Simulation summary

| crystal | symmetry | case | method | remark | result |
|---|---|---|---|---|---|
| RuSi | Pm-3m, No. 221 | - | PBEsol on rescaled r²SCAN geometries | not checked against measurements | area-normalized bulk ballistic conductance G_bal/A along [100] at 300 K 0.455 ×10¹⁵ S/m² |
| monolayer H-terminated Si(111) (one H per top Si atom) after uptake of a further 10.4 H atoms per nm² | - | 1.15 nm² cell | r²SCAN+rVV10 | a rebuilt layer, which a real surface needn't reach | initial mean Bader charge of surface Si later bonded to 1 added H -0.01 e; mean Bader charge of surface Si bonded to 1 added H, after modification 0.68 e; starting mean length of the surviving Si–Si back bonds at surface Si to which 1 added H will be bonded 2.351 Å; mean bond distance from surface Si carrying 1 added H to its back-bonded Si neighbors, intact bonds, after modification 2.343 Å |